K$_{2}$BrClF$_{2}$ (Cmcm), gap: HSE06, wavelength: 532, thickness: 500
functional: r²SCAN+rVV10 with independent particles and HSE06's gap
spread in the absorption edge across light polarizations: 0.54 eV
linear absorption coefficient at a wavelength of 532 nm: 0.00 per μm
maximum theoretical power conversion efficiency (PCE) of a solar absorber layer 500 nm thick: 0.0 %
high-frequency dielectric constant ε$_{∞}$ in the independent-particle approximation: 2.44

Sn$_{3}$TaS$_{2}$ (R3m)
functional: optB86b-vdW
heat of formation: -0.59 eV atom⁻¹

Pb$_{2}$InSe$_{2}$Br (Imm2)
functional: r²SCAN
ρ: 6.75 g/cm³
energy relative to competing phases: 74 meV/atom
cohesive energy of the solid: 3.05 eV atom⁻¹
electronic DOS g(E$_{F}$): 0.01 per eV per atom

BaCdO$_{2}$ (Cmc2$_{1}$)
functional: r²SCAN
heat of formation: -2.00 eV atom⁻¹

AuPO$_{4}$ (C2/c)
functional: r²SCAN, of the electrons alone, at long wavelengths
index of refraction: 1.966
linear birefringence: 0.271

KBH$_{4}$ (F$\bar{4}$3m)
functional: r²SCAN
static relative permittivity: 3.7

Rb$_{4}$ZnO$_{3}$ (P$\bar{1}$)
functional: HSE
calculated direct band gap: 3.05 eV

Al$_{2}$UO$_{6}$ (P$\bar{3}$1m)
functional: r²SCAN
ρ: 6.87 g/cm³
energy relative to competing phases: 14 meV/atom
cohesive energy of the solid: 6.56 eV atom⁻¹